AgTlSnF6 in P312
functional: DD-r2SCANH
calculated band gap: 7.13 eV

Ta3Ru4Cu in Pmmm, uniaxial strain ε = +3% along [001]
functional: MACE-MPA-0 (machine-learned potential)
volume: 15.3 Å³/atom

In2TlAl2Sb5 in Imm2
functional: LDA
energy of formation: -0.04 eV/atom

Mg4InGaBi2N8 in Pm
functional: r²SCAN
lowest optical phonon at the zone centre (negative if imaginary): 75.89 cm⁻¹

aluminium nitride in F-43m
functional: HSE06+BSE
refractive index at 589 nm with excitons: 2.285
experiment: AlN (P63mc): refractive index 2.11 (at 1550 nm, 300 K)

Mg2AuN in R3m
functional: PET-MAD-S 1.6 (machine-learned potential)
elastic constant C44: 34.72 GPa
Poisson's ratio (Hill average): 0.281
longitudinal speed of sound in a polycrystal: 4.454 km/s
transverse speed of sound in a polycrystal: 2.460 km/s
elastic Debye temperature: 336.4 K

SrIr2B2 in Fddd
functional: LDA
calculated band gap: 0.00 eV

alpha-silver gallate in R-3m, uniaxial strain ε = +3% along [1-100]
functional: BLYP+D3(BJ)
energy relative to the unstrained cell: 6.168 meV/atom
uniaxial stress, positive in tension: 5.257 GPa

barium fluorozirconate in Cmme, +3% (001) biaxial strain
functional: HSE06
lowest optical phonon at the zone centre (negative if imaginary): 10.98 cm⁻¹

HgInPSe in R3m
functional: HSEsol
calculated band gap: 0.62 eV

Nb2Cr3Mo in R-3m, -1% (0001) biaxial strain
functional: r²SCAN
density of states within about 0.2 eV of the Fermi level: 1.010 states/eV per atom
energy relative to the unstrained cell: 2.540 meV/atom
mean in-plane stress, positive in tension: -3.099 GPa

SrMgIn2 in Fm-3m
functional: PET-OMAD-S (machine-learned potential)
remark: without LO-TO splitting
top optical phonon: 153 cm-1